{"compound": "tetragonal Ag1 Te2 Y1", "space_group": "P-42₁m, tetragonal", "system": "uniaxial [110] strain of +2%", "method": "GGA-PBEsol", "mean transverse strain [%]": -0.535}
{"compound": "rhombohedral Mg6 S7 Zn1", "space_group": "R-3m, rhombohedral", "system": "uniaxial [0001] strain of -0.75%", "method": "GGA-PBE", "mean transverse strain [%]": 0.163}
{"compound": "Mo3ReS8", "space_group": "P-6m2", "system": "-4.5% uniaxial strain along [1-100]", "method": "PBE+D3(BJ)", "mean transverse strain [%]": 0.932}
{"compound": "hexagonal Ag1 Au1 Co2", "space_group": "P-6m2, hexagonal", "system": "uniaxial [1-100] strain of +2.25%", "method": "GGA-PBEsol", "mean transverse strain [%]": -0.799}
{"compound": "rhombohedral Cd3 O5 Zn2", "space_group": "R-3m, rhombohedral", "system": "uniaxial [0001] strain of +1%", "method": "GGA-PBE", "mean transverse strain [%]": -0.320}
{"compound": "rhombohedral In1 N5 Sc2 Y2", "space_group": "R3m, rhombohedral", "system": "uniaxial [0001] strain of -0.75%", "method": "GGA-PBEsol", "mean transverse strain [%]": 0.155}
{"compound": "tetragonal Hf3 O8 Zr1", "space_group": "P-42m, tetragonal", "system": "uniaxial [001] strain of -2%", "method": "GGA-PBEsol", "mean transverse strain [%]": 0.239}
{"compound": "tetragonal Bi1 C2 Ga1 Sc6", "space_group": "P4/mmm, tetragonal", "system": "uniaxial [001] strain of +1%", "method": "GGA-PBEsol", "mean transverse strain [%]": -0.139}